Calculated properties

| crystal | space group | method | remark | result |
|---|---|---|---|---|
| HoAu2 | I4/mmm | DFT-r2SCAN | - | mean Bader effective charge QB of Ho 1.72 e; mean Bader effective charge QB of Au -0.86 e |
| Cu2ZrTe2Se | C2/m | DFT-r2SCAN | - | single-crystal elastic constant C44 19.6 GPa; single-crystal elastic constant C55 24.4 GPa; single-crystal elastic constant C66 19.4 GPa; single-crystal elastic constant C15 10.7 GPa; single-crystal elastic constant C25 5.5 GPa; single-crystal elastic constant C35 6.9 GPa |
| Ti2BC | Cmcm | DFT-r2SCAN | - | ε1 at 633 nm 6.7; optical dielectric constant (imaginary part, 633 nm) 22 |
| Na4CoIr3S8 | R-3m | DFT-r2SCAN | - | distance to the convex hull 19 meV per atom; cohesion energy 4.22 eV atom⁻¹; crystallographic density Dx 5.87 g/cm³; formation energy with SOC -0.840 eV atom⁻¹; spin-orbit-corrected cohesive energy E_coh 4.06 eV atom⁻¹ |
| Ni12GaSi3 | P4/mmm | DFT-r2SCAN | metallic, and in good metals electrons carry most of the heat | Pugh's ratio B/G 2.01; longitudinal sound velocity vL 6.74 km/s; transverse elastic wave velocity vt 3.68 km/s; Debye velocity 4.11 km/s; characteristic Debye temperature Θ 557 K; glass limit of κ_lat 1.6 W m-1 K-1 |
| Na2ZnGeSe4 | I-4 | r2SCAN+rVV10 | - | EFG Vzz (Zn) 3.64 ×10²¹ V/m²; quadrupole asymmetry parameter for zinc 0.00; modulus of the zinc nuclear quadrupole coupling e²Qq/h 10.7 MHz; highest Zn NQR frequency 3.22 MHz; EFG Vzz (Ge) 2.75 ×10²¹ V/m²; quadrupole asymmetry parameter for germanium 0.00 |
| Ca2Ni4SnSb3 | P-4m2 | DFT-r2SCAN | - | crystallographic density Dx 6.78 g/cm³ |
| Ti6CuGa | P4/mmm | DFT-r2SCAN | - | modulus of the gallium nuclear quadrupole coupling e²Qq/h 0.875 MHz; highest Ga NQR frequency 0.460 MHz |
| C6H8Cl3NO | P21/c | r2SCAN+rVV10 | - | number of 2p electrons per nitrogen atom in filled states 3.9; N 2p-band center vs. VBM (occupied states) -7.77 eV; number of 3p electrons per chlorine atom in filled states 5.2; Cl 3p-band center vs. VBM (occupied states) -2.43 eV |
| HfZrMoNi | F-43m | DFT-r2SCAN | - | DOS at the Fermi level (SOC included) 0.50 per eV per atom |
| Y3ZrO | Pm-3m | DFT-r2SCAN | metallic, and in good metals electrons carry most of the heat | carrier thermal conductivity at 300 K according to the Wiedemann–Franz law 14 W m-1 K-1; Pugh's ratio B/G 1.77; longitudinal sound velocity vL 4.84 km/s; transverse elastic wave velocity vt 2.75 km/s; Debye velocity 3.05 km/s; characteristic Debye temperature Θ 318 K; glass limit of κ_lat 0.70 W m-1 K-1 |
| CsCl-type TmZn | - | DFT-r2SCAN | - | N(EF) 0.74 per eV per atom |
| WHBr6 | P-1 | r2SCAN+U+rVV10 | - | electron DOS effective mass 2.4 m_e; NC (300 K) 9.5e+19 per cm³; separation between the lowest conduction band and the next one of the same spin 0.12 eV; mh 3.0 m_e; valence band DOS mass 4.5 m_e; effective density of states at the valence band edge at 300 K 2.4e+20 per cm³ |
| Ta3S2 | Aem2 | DFT-r2SCAN | - | Bader volume averaged over Ta sites 16.3 Å3; Bader volume averaged over S sites 21.3 Å3 |
| MnRuGe4 | I4/mcm | DFT-r2SCAN | - | number of 3d electrons per manganese atom in filled states 5.6; Mn 3d-band center vs. EF (occupied states) -3.18 eV; number of 4d electrons per ruthenium atom in filled states 7.4; Ru 4d-band center vs. EF (occupied states) -3.20 eV; number of 4s electrons per germanium atom in filled states 1.5; Ge 4s-band center vs. EF (occupied states) -8.76 eV |
| Pd5CuAu4 | P4/mmm | DFT-r2SCAN | metallic, and in good metals electrons carry most of the heat | Pugh's ratio B/G 4.00; longitudinal sound velocity vL 3.93 km/s; transverse elastic wave velocity vt 1.70 km/s; Debye velocity 1.92 km/s; characteristic Debye temperature Θ 229 K; glass limit of κ_lat 0.65 W m-1 K-1 |
| ordered CsI0.8Cl0.2 | Immm | r2SCAN+rVV10 shifted to the HSE06 gap | - | energy at which direct absorption first reaches 1 per micrometre 5.02 eV; calculated blueshift of the absorption onset from the bandgap 0.05 eV; energy at which direct absorption first reaches 10 per micrometre 5.47 eV; optical absorption coefficient for vertical transitions at a wavelength of 589 nm 0.00 per μm; ideal solar conversion efficiency of a 0.5 micron thick PV cell without phonon-assisted absorption 0.0 % |
| Tl2Mn2ZrS4 | C2/m | DFT-HSE06 | - | calculated energy band gap 0.0 eV |
| Hg2CrPaO6 | R-3 | r2SCAN+U | - | Bader volume averaged over Hg sites 18.1 Å3; Bader volume averaged over Cr sites 7.7 Å3; Bader volume averaged over Pa sites 15.1 Å3; Bader volume averaged over O sites 11.9 Å3 |
| La4Ge2Te | I-42d | DFT-r2SCAN | - | mean La spin magnetic moment including the spin polarization it induces 0.34 μB |
| AgCoIrO6 | P-31c | r2SCAN+U | - | first-neighbor distance r(Co–O) 1.87 Å; first-neighbor distance r(Ir–O) 1.90 Å; first-neighbor distance r(Ag–O) 2.24 Å |
| Ta4Nb3Mo | P4/mmm | DFT-r2SCAN | - | mean Bader effective charge QB of Ta 0.07 e; mean Bader effective charge QB of Nb 0.11 e; mean Bader effective charge QB of Mo -0.60 e |
| Mg9Si5 | P63/m | DFT-HSE06 | - | electron DOS effective mass 0.50 m_e; NC (300 K) 9e+18 per cm³; mh 0.26 m_e; minimum hole effective mass over all directions 0.10 m_e; hole effective mass along the heaviest direction 0.98 m_e; valence band DOS mass 0.45 m_e |
| Tl2MoI4Cl2 | P-1 | r2SCAN+U+rVV10 | - | unsigned on-site spin magnetic moment (Mo, w/ SOC) 2.10 μB |
| Li2NbF6 | P-31m | DFT-r2SCAN | - | Pugh's ratio B/G 2.03; longitudinal sound velocity vL 5.30 km/s; transverse elastic wave velocity vt 2.89 km/s; Debye velocity 3.23 km/s; characteristic Debye temperature Θ 435 K; glass limit of κ_lat 1.3 W m-1 K-1 |
| CuCoGaF6 | P-31c | r2SCAN+U | - | in-plane (ab) electron effective mass 0.52 m_e; me*[001] 0.59 m_e |
| AgPd2F5 | C2/m | DFT-r2SCAN | - | electron DOS effective mass 13 m_e; NC (300 K) 1.2e+21 per cm³; separation between the lowest conduction band and the next one of the same spin 0.07 eV; mh 1.3 m_e; valence band DOS mass 6.0 m_e; effective density of states at the valence band edge at 300 K 3.7e+20 per cm³ |
| BaSn5 | Immm | DFT-r2SCAN | - | compression modulus 42 GPa |
| BaRuSb2 | Cmcm | r2SCAN+rVV10 | - | EFG Vzz (Ba) 2.52 ×10²¹ V/m²; quadrupole asymmetry parameter for barium 0.30; modulus of the barium nuclear quadrupole coupling e²Qq/h 14.4 MHz; highest Ba NQR frequency 7.30 MHz; EFG Vzz (Ru) 0.97 ×10²¹ V/m²; quadrupole asymmetry parameter for ruthenium 0.09 |
| Ba4SrInAl5 | P-6m2 | DFT-r2SCAN | - | Ba 5d projected DOS at the Fermi level (states/eV per Ba atom) 0.61; Sr 4d projected DOS at the Fermi level (states/eV per Sr atom) 0.80; In 5s projected DOS at the Fermi level (states/eV per In atom) 0.011; In 5p projected DOS at the Fermi level (states/eV per In atom) 2.10; Al 3p projected DOS at the Fermi level (states/eV per Al atom) 0.45 |
| KCuTiS3 | P21/m | DFT-r2SCAN | - | ΔEf -1.3 eV atom⁻¹ |
| Zr3As2P | Immm | DFT-r2SCAN | - | number of 3p electrons per phosphorus atom in filled states 3.8; P 3p-band center vs. EF (occupied states) -4.35 eV |